DFT-r2SCAN run on W₂Cr₃V in #38 finished: average distance d_avg from Cr to the 8 nearest atoms = 2.565 Å
DFT-r2SCAN run on FeCr₃V₄ in #5 finished: average distance d_avg from Cr to the 8 nearest atoms = 2.486 Å, average distance d_avg from Fe to the 8 nearest atoms = 2.489 Å